DFT results

Task: estimate the r2SCAN result for LiPtTi4 [P4/mmm, No. 123] (under biaxial strain of -1.6% in the (110) plane).
Answer: strain perpendicular to the (110) plane 1.109 %

Q: What does HSE06 give for CdSe4Zn3 [P-4m2, No. 115] (under biaxial strain of +1.5% in the (110) plane)?
A: The strain perpendicular to the (110) plane is -1.854 %.

Q: What does r2SCAN give for Al2PSb [P-4m2, No. 115] (under biaxial strain of -2% in the (110) plane)?
A: The strain perpendicular to the (110) plane is 1.864 %.

Q: What does r2SCAN give for hafnium oxide [P42/nmc, No. 137] (under biaxial strain of +3% in the (110) plane)?
A: The strain perpendicular to the (110) plane is -1.219 %.

Task: estimate the r2SCAN result for MgZn2O3 [I-4m2] (-0.75% biaxial strain in the (110) plane).
Answer: strain perpendicular to the (110) plane 1.111 %

Task: estimate the r2SCAN result for silver indium telluride [I-42m, No. 121] (under biaxial strain of -0.5% in the (110) plane).
Answer: strain perpendicular to the (110) plane 0.076 %

Task: estimate the r2SCAN result for α-TeO2 [P41212] (-3% biaxial strain in the (110) plane).
Answer: strain perpendicular to the (110) plane 0.217 %

Task: estimate the PBEsol result for Al4Fe5Si [P4/mmm, No. 123] (under biaxial strain of -1.5% in the (110) plane).
Answer: strain perpendicular to the (110) plane 0.879 %

Task: estimate the r2SCAN result for Ge2LaPdZn [I-4m2, No. 119] (under biaxial strain of -2% in the (110) plane).
Answer: strain perpendicular to the (110) plane 2.029 %

Q: What does r2SCAN give for Ag4SnSb [P4/mmm] (+0.5% biaxial strain in the (110) plane)?
A: The strain perpendicular to the (110) plane is -0.714 %.

Q: What does r2SCAN give for beryllium oxide [P42/mnm, No. 136] (under biaxial strain of +3% in the (110) plane)?
A: The strain perpendicular to the (110) plane is -1.490 %.

Q: What does r2SCAN give for Ni2Si2Zr [I4/mmm, No. 139] (under biaxial strain of -0.75% in the (110) plane)?
A: The strain perpendicular to the (110) plane is 0.697 %.

Q: What does r2SCAN give for Ag5BrI4 [I4/mmm, No. 139] (under biaxial strain of -1% in the (110) plane)?
A: The strain perpendicular to the (110) plane is 1.070 %.

Q: What does HSE06 give for AgAs2Ga3Se2 [P-4m2, No. 115] (under biaxial strain of +2.4% in the (110) plane)?
A: The strain perpendicular to the (110) plane is -2.561 %.

Task: estimate the r2SCAN result for SbSrTi [I4/mmm, No. 139] (under biaxial strain of +0.5% in the (110) plane).
Answer: strain perpendicular to the (110) plane -0.180 %

Task: estimate the r2SCAN result for GeK2MgSe4 [I-42m, No. 121] (under biaxial strain of +1.2% in the (110) plane).
Answer: strain perpendicular to the (110) plane -0.804 %

Q: What does r2SCAN give for FeGe2 [I4/mcm] (+1.6% biaxial strain in the (110) plane)?
A: The strain perpendicular to the (110) plane is -0.464 %.

Task: estimate the r2SCAN result for Pd5Ti3 [P4/mmm, No. 123] (under biaxial strain of +0.8% in the (110) plane).
Answer: strain perpendicular to the (110) plane -0.648 %

Task: estimate the PBEsol result for FeIr3 [P4/mmm, No. 123] (under biaxial strain of +1.2% in the (110) plane).
Answer: strain perpendicular to the (110) plane -0.601 %

Q: What does r2SCAN give for InAlP2 [P-4m2] (+0.5% biaxial strain in the (110) plane)?
A: The strain perpendicular to the (110) plane is -0.517 %.

Task: estimate the HSE06 result for AgGaTe2 [I-42d] (-1.5% biaxial strain in the (110) plane).
Answer: strain perpendicular to the (110) plane 1.285 %

Task: estimate the r2SCAN result for AlHO3Sr2 [I4mm, No. 107] (under biaxial strain of -1.5% in the (110) plane).
Answer: strain perpendicular to the (110) plane 0.493 %

Q: What does r2SCAN give for Cu2HfRh4Zr5 [I4mm, No. 107] (under biaxial strain of +1.5% in the (110) plane)?
A: The strain perpendicular to the (110) plane is -2.244 %.

Task: estimate the r2SCAN result for AsNbSi [P4/nmm, No. 129] (under biaxial strain of -3% in the (110) plane).
Answer: strain perpendicular to the (110) plane 1.258 %